Computed values

LDA run on tetragonal HfGe3O8 [I4/mmm] (remark: doubtful: it includes the strain energy of another functional's geometry) finished: formation energy from the elements = -1.97 eV per atom
r2SCAN+rVV10 run on NbSnSe4 [P-3m1] (remark: doubtful: it includes the strain energy of another functional's geometry) finished: formation energy from the elements = -0.65 eV per atom